Computed values

ωB97M-V//r²SCAN+rVV10 run on hydroxylated monoclinic-phase ZrO₂ (1̄11), bridging OH site density 4.5 per nm², reaction O-Hf(C5H5)(NMe2)2* + H2O → O-Hf(C5H5)(NMe2)(OH)* + HNMe2 (co-reactant's ligand exchange; following O-H* + HfCp(NMe2)3 → O-Hf(C5H5)(NMe2)2* + HNMe2; the grafted Hf is bonded to two O of the surface), 1.33 nm² simulation cell (remark: not checked against measurements) finished: adsorption energy before reaction (negative if bound) = -1.16 eV, reaction energy (from the separated reactants to the separated products) = -0.46 eV, reaction energy (from the separated reactants to the separated products, at the best site found) = -1.61 eV, reaction energy (from the separated reactants to the adsorbed products, before desorption) = -1.54 eV, desorption energy of the gaseous product = 1.08 eV
PBE0-D3(BJ)//ωB97X-D3(BJ) run on dissociative electron capture by Pb(OH) to form Pb + OH⁻ in the gas phase (remark: not checked against measurements; an atom's spin-orbit lowering may be too small) finished: thermochemical threshold energy at 0 K = 1.19 eV
HSE06 + transition-state theory with a kT/h prefactor run on a Si dangling bond (backed by two N and one O) near the interface of Si4O5N2 on Si(001), 4.1 Å into the amorphous Si4O5N2 from interface 1, total charge 0, reaction: Si-F + H2O → Si-OH + HF (remark: one path at one site in one model; an end point may not be fully relaxed; not checked against measurements) finished: log10 of the zero-point-corrected forward rate per second (at 125 °C) = -7.0, log10 of the zero-point-corrected forward rate per second (at 400 °C) = 1.3
PBEsol on r²SCAN+rVV10 geometries run on bulk Al₀.₆₇Sc₀.₃₃N in the B4 (wurtzite) phase, ordered alloy with zigzag chains of the rarer cation, at -1% biaxial strain in its (0001) plane (remark: not checked against measurements) finished: optical permittivity normal to (0001) = 5.65
CCSD(T)//ωB97X-D3(BJ) run on the gas-phase ion-pair formation e⁻ + SnMe(NH2)3 → Sn(NH2)3⁺ + CH3⁻ + e⁻ (remark: not checked against measurements; a structure keeps a stray imaginary mode) finished: thermochemical threshold energy at 0 K = 9.39 eV
HISS run on Ge, carbon–hydrogen complex (C_Ge–Hᵢ), net magnetization 1 μB (q = 0), 0 μB (q = -1), metastable geometry for q = 0 (remark: it has rearranged away from the named sites; such values missed their lab check) finished: effective phonon energy (charge 0, along the 0/-1 configuration coordinate) = 14 meV, relaxation energy (charge -1, from the geometry of charge 0) = 0.39 eV, Huang Rhys factor (charge -1, from the geometry of charge 0) = 25, effective phonon energy (charge -1, along the 0/-1 configuration coordinate) = 16 meV, emission width at 0 K (electron capture at charge 0) = 0.17 eV
LAK run on scandium rhodium phosphide ScRh₆P₄ (P6̄, hexagonal), r²SCAN geometry finished: ballistic conductance per area (across the (0001) plane) = 0.366 ×10¹⁵ S/m², ballistic conductance per area (across the (10-10) plane) = 0.148 ×10¹⁵ S/m², ballistic conductance per area (across the (11-20) plane) = 0.152 ×10¹⁵ S/m², ballistic conductance per area (across the (10-11) plane) = 0.318 ×10¹⁵ S/m²
r²SCAN+rVV10 run on clean (0001) facet of Ru, reaction Ru(EtCp)2 → C14H17Ru* + H* (by C-H scission; Ru(EtCp)2 = bis(ethylcyclopentadienyl)ruthenium) at a full inhibitor layer of hexafluoroacetylacetone (enol) (bound by Hhfac → C5HO2F6* + ½ H2; 2.5 per nm²), 1.57 nm² periodic slab model (remark: the inhibitors move aside, over an unknown barrier) finished: reacting C-H distance at the transition state = 1.58 Å, reacting H-Ru distance at the transition state = 3.27 Å, reacting C-Ru distance at the transition state = 2.25 Å
PBEsol + non-self-consistent spin-orbit coupling on rescaled r²SCAN geometries run on Rh (Fm3̄m, cubic), free-standing (110) nanofilm (thickness 1.35 nm), 10 monolayers, 300 K, transport along [11̄0] (remark: not checked against measurements; functionals differ widely on its moments) finished: ballistic conductance per width (Fermi level shifted by -0.2 eV) = 28.5 G₀/nm, ballistic conductance per width (Fermi level shifted by -0.1 eV) = 28.5 G₀/nm, ballistic conductance per width (Fermi level shifted by +0.1 eV) = 27.5 G₀/nm, ballistic conductance per width (Fermi level shifted by +0.2 eV) = 28.3 G₀/nm
RPBE//rev-vdW-DF2 run on loss of I from the adsorbed amidinate complex Al(Me-amd)I to form Al(Me-amd)* + I* on CoAl(110) with a mixed Al–Co top layer, Me-amd: N,N'-dimethylacetamidinate (remark: this method puts whole depositions too far uphill; a bond is so stretched that an adsorbate may be little more than its pieces) finished: reaction energy (each species adsorbed separately) = -0.15 eV
HSE06 hybrid DFT run on MgO (Fm-3m), Co on Mg's site, in its lowest form at each charge (remark: not checked against measurements) finished: relaxation volume (charge -1, Fermi level at the valence band top) = 3.5 Å³, relaxation volume (charge -1, Fermi level at the conduction band bottom) = -6.8 Å³
HSE06+D3(BJ)//r²SCAN+rVV10 run on a 4-atom Au cluster on a free monolayer of MoS2, with one top S in 16 missing, lowest form found, unreacted with the surface (remark: the same calculation in r2SCAN+rVV10 missed its lab check; each separated part has a vacancy of its own) finished: binding energy per atom against isolated adatoms (positive if bound) = -0.82 eV, energy to split into adsorbed clusters of 2 and 2 atoms = -0.62 eV
DD-RSH-CAM run on B-Nb₂O₅, germanium dopant on a niobium site (GeNb) (remark: this method missed its lab check) finished: highest stable charge = 1 e, lowest stable charge = -1 e
r²SCAN with semicore states run on InGaZnO₄ (amorphous, low density, 5.24 g/cm³), O atom (bonded to 2 Ga and 1 Zn at 1.81 to 1.95 Å), melt-quench model no. 8, without defects (remark: such values missed their lab check; a learned potential made the glass) finished: quadrupole coupling C_Q of ¹⁷O = 3.97 MHz
LAK on r²SCAN geometries run on amorphous In-Ga-Zn oxide (In:Ga:Zn = 1:1:2), O atom (bonded to 1 Ga and 2 Zn; 2.52 Å from the defect) at interstitial H (charge -1; as H on metal; nearest metals Zn at 1.7 Å, Ga at 1.7 Å, Zn at 2.9 Å, Zn at 3.0 Å and In at 3.3 Å) (remark: such values missed their lab check; a learned potential made the glass; usually not the lowest form at this charge; includes a lasting rearrangement of the glass) finished: quadrupole coupling C_Q of ¹⁷O = -2.10 MHz
r²SCAN+rVV10 run on La,Ge-codoped t-Hf₀.₅Zr₀.₅O₂ (P42/nmc) with 12.5% La and 6.25% Ge on the cation sublattice and 3.12% of O sites vacant for charge compensation, σ = 0, single SQS configuration, Hf₁₃Zr₁₃La₄Ge₂O₆₂ (remark: the tetragonal cell is distorted, and is tetragonal only on average) finished: effective coordination number of Ge = 4.3, mean bond length of Ge = 1.816 Å, effective coordination number of O = 3.0, mean bond length of O = 2.112 Å
ωB97X-D3(BJ) run on the transition state of the gas-phase protolysis Ir(EtCp)(chd) + HCl → Ir(chd)Cl + EtCpH, singlet path; EtCpH: 1-ethylcyclopentadiene, chd: 1,3-cyclohexadiene finished: magnitude of the imaginary frequency = 252 cm-1, total Hirshfeld charge on the first reactant's atoms = 0.53 e
r²SCAN with HSE06 band edges run on cubic Y2O3 (Ia-3), interstitial Ta (remark: a lower state may be missing; spin-orbit coupling matters here, and is left out; less sure for a partly filled d or f shell; an unsure finite-size correction; the host's gap may be too narrow) finished: transition level above valence band (+5/+4) = 2.76 eV, transition level below conduction band (+5/+4) = 2.89 eV
HISS run on Si, boron interstitial (Bᵢ), total magnetic moment 0 μB for q = +1 and 1 μB for q = 0 (remark: one charge is never the lowest (negative U)) finished: mass-weighted displacement ΔQ between the charge states (+1/0) = 4.71 amu^½ Å, largest displacement of an atom between the charge states (+1/0) = 0.58 Å
HSE06 hybrid DFT run on α-Ga₂O₃, zinc dopant on a gallium site (ZnGa) (remark: not checked against measurements) finished: highest stable charge = 1 e, lowest stable charge = -1 e
ωB97M-V//ωB97X-D3(BJ) run on gaseous SnMeI, name: iodo(methyl)tin (remark: not checked against measurements) finished: vertical ionization energy = 8.48 eV, adiabatic ionization energy = 8.27 eV, adiabatic electron affinity = 1.39 eV
ωB97M-V//ωB97X-D3(BJ) run on gas-phase dissociative ionization e⁻ + InMe2(Me-amd) → InMe(Me-amd)⁺ + CH3 + 2 e⁻, Me-amd: N,N'-dimethylacetamidinato (remark: not checked against measurements) finished: thermochemical threshold energy at 0 K = 8.20 eV
scalar-relativistic LDA run on silicon–tin neutral-atom pair in isolation, state: lowest found, energy reference: free atoms (remark: not checked against measurements) finished: interaction energy (0.25 Å apart) = 7516.9 eV, interaction energy (0.3 Å apart) = 5002.9 eV, interaction energy (0.35 Å apart) = 3475.8 eV, interaction energy (0.4 Å apart) = 2446.0 eV, interaction energy (0.5 Å apart) = 1300.1 eV, interaction energy (0.6 Å apart) = 760.0 eV
PBEsol ΔSCF on r²SCAN+rVV10 geometries run on bare Mo(110), C atom (in C5MoO5; bonded to O and Mo; one of 2 alike) of the adsorbed product of the step Mo(CO)6 → Mo(CO)5* + CO*, coverage 0.89 per nm² (remark: its lab check passed, but had no case like this; the product may have lower forms) finished: core-level C 1s binding energy (from the Fermi level, calibrated to one measured line) = 285.80 eV